Compound & Symmetry & Method & Remark & Result & measured \\
\hline
Rb2IrCl2F4 & C2/m & HSE06 hybrid DFT & - & largest magnitude of the magnetisation integrated over one Ir-centred atomic sphere 0.55 μ_B & - \\
Sr2AgWO6 & C2/m & HSE06 hybrid DFT & - & largest magnitude of the magnetisation integrated over one Ag-centred atomic sphere 0.50 μ_B & - \\
Sr$_3$CoO$_5$ & I4/mcm & HSE06 hybrid DFT & - & largest magnitude of the magnetisation integrated over one Co-centred atomic sphere 3.04 μ_B; largest magnitude of the magnetisation integrated over one O-centred atomic sphere 0.37 μ_B & - \\
(NH4)2VOF4 & Pna21 & HSE06 hybrid DFT & - & largest magnitude of the magnetisation integrated over one V-centred atomic sphere 0.73 μ_B & - \\
CaAg3Cl6 & P-1 & HSE06 hybrid DFT & - & largest magnitude of the magnetisation integrated over one Ag-centred atomic sphere 0.39 μ_B; largest magnitude of the magnetisation integrated over one Cl-centred atomic sphere 0.12 μ_B & - \\
KHgF$_4$ & I4/mcm & HSE06 hybrid DFT & - & largest magnitude of the magnetisation integrated over one Hg-centred atomic sphere 0.35 μ_B; largest magnitude of the magnetisation integrated over one F-centred atomic sphere 0.17 μ_B & - \\
MnPtIrO$_6$ & P$\bar{3}$1c & HSE06 hybrid DFT & - & largest magnitude of the magnetisation integrated over one Mn-centred atomic sphere 4.01 μ_B; largest magnitude of the magnetisation integrated over one Ir-centred atomic sphere 1.00 μ_B; largest magnitude of the magnetisation integrated over one O-centred atomic sphere 0.17 μ_B & - \\
AlCrF$_6$ & P$\bar{3}$1c & HSE06 hybrid DFT & - & largest magnitude of the magnetisation integrated over one Cr-centred atomic sphere 2.44 μ_B & - \\
Ag$_4$OF$_3$ & C2/m & HSE06 hybrid DFT & - & largest magnitude of the magnetisation integrated over one Ag-centred atomic sphere 0.46 μ_B; largest magnitude of the magnetisation integrated over one O-centred atomic sphere 0.43 μ_B & - \\
Ce$_3$Nd$_5$N$_8$ & R$\bar{3}$m & HSE06 hybrid DFT & 4f moments left out & largest magnitude of the magnetisation integrated over one Ce-centred atomic sphere 0.85 μ_B & - \\
K2NiF4 & I4/mmm & HSE06 hybrid DFT & - & largest magnitude of the magnetisation integrated over one Ni-centred atomic sphere 1.75 μ_B & ordered moment = 2 μB (K2NiF4 type, for Ni) \\
CsCuIBr$_6$ & P1 & HSE06 hybrid DFT & - & largest magnitude of the magnetisation integrated over one Cu-centred atomic sphere 0.57 μ_B & - \\
Sr2GaTiS5 & Cmc21 & HSE06 hybrid DFT & - & largest magnitude of the magnetisation integrated over one Ti-centred atomic sphere 0.81 μ_B & - \\
YNi7O12 & Im-3 & HSE06 hybrid DFT & - & largest magnitude of the magnetisation integrated over one Ni-centred atomic sphere 1.11 μ_B & - \\
K$_3$AgHg$_2$F$_9$ & P$\bar{3}$m1 & HSE06 hybrid DFT & - & largest magnitude of the magnetisation integrated over one Ag-centred atomic sphere 0.52 μ_B & - \\
Ca$_2$CrTa$_2$O$_8$ & P$\bar{1}$ & HSE06 hybrid DFT & - & largest magnitude of the magnetisation integrated over one Cr-centred atomic sphere 3.07 μ_B & - \\
Cs$_2$KPbF$_8$ & P2/m & HSE06 hybrid DFT & - & largest magnitude of the magnetisation integrated over one F-centred atomic sphere 0.48 μ_B & - \\
Li$_2$SrMnBr$_6$ & R3 & HSE06 hybrid DFT & - & largest magnitude of the magnetisation integrated over one Mn-centred atomic sphere 4.57 μ_B & - \\
RbTlAgF$_6$ & C2 & HSE06 hybrid DFT & - & largest magnitude of the magnetisation integrated over one Ag-centred atomic sphere 0.63 μ_B & - \\
MnCrGeO6 & P42nm & HSE06 hybrid DFT & - & largest magnitude of the magnetisation integrated over one Mn-centred atomic sphere 2.61 μ_B; largest magnitude of the magnetisation integrated over one Cr-centred atomic sphere 1.71 μ_B & - \\
Fr2NaUCl6 & Fm-3m & HSE06 hybrid DFT & - & largest magnitude of the magnetisation integrated over one U-centred atomic sphere 2.71 μ_B & - \\
CeGd2TaO7 & Cmcm & HSE06 hybrid DFT & - & largest magnitude of the magnetisation integrated over one Gd-centred atomic sphere 6.84 μ_B; largest magnitude of the magnetisation integrated over one Ce-centred atomic sphere 0.94 μ_B & - \\
FeI$_2$F$_2$ & Cmmm & HSE06 hybrid DFT & - & largest magnitude of the magnetisation integrated over one Fe-centred atomic sphere 3.69 μ_B; largest magnitude of the magnetisation integrated over one I-centred atomic sphere 0.18 μ_B; largest magnitude of the magnetisation integrated over one F-centred atomic sphere 0.14 μ_B & - \\
CuTi(PO4)2 & P21/m & HSE06 hybrid DFT & - & largest magnitude of the magnetisation integrated over one Cu-centred atomic sphere 0.77 μ_B & - \\
VWO$_4$ & Pna2$_1$ & HSE06 hybrid DFT & - & largest magnitude of the magnetisation integrated over one V-centred atomic sphere 1.53 μ_B; largest magnitude of the magnetisation integrated over one W-centred atomic sphere 0.44 μ_B & - \\
Li$_7$FeO$_5$F & P1 & HSE06 hybrid DFT & - & largest magnitude of the magnetisation integrated over one Fe-centred atomic sphere 3.04 μ_B; largest magnitude of the magnetisation integrated over one O-centred atomic sphere 0.13 μ_B & - \\
MgV$_3$O$_9$ & C2/c & HSE06 hybrid DFT & - & largest magnitude of the magnetisation integrated over one O-centred atomic sphere 0.45 μ_B; largest magnitude of the magnetisation integrated over one V-centred atomic sphere 0.17 μ_B & - \\
Ce2AcUO8 & Pmmm & HSE06 hybrid DFT & - & largest magnitude of the magnetisation integrated over one U-centred atomic sphere 0.88 μ_B & - \\
LaFeO$_4$ & I4$_1$/amd & HSE06 hybrid DFT & - & largest magnitude of the magnetisation integrated over one Fe-centred atomic sphere 2.31 μ_B & - \\
ZnCoPuO6 & P-31c & HSE06 hybrid DFT & - & largest magnitude of the magnetisation integrated over one Pu-centred atomic sphere 1.38 μ_B; largest magnitude of the magnetisation integrated over one O-centred atomic sphere 0.10 μ_B & - \\
AgSeBr$_4$ & C2/c & HSE06 hybrid DFT & - & largest magnitude of the magnetisation integrated over one Se-centred atomic sphere 0.34 μ_B & - \\
Na$_3$CoF$_6$ (sodium hexafluorocobaltate(III)) & P2$_1$/c & HSE06 hybrid DFT & - & largest magnitude of the magnetisation integrated over one Co-centred atomic sphere 3.22 μ_B; largest magnitude of the magnetisation integrated over one F-centred atomic sphere 0.10 μ_B & - \\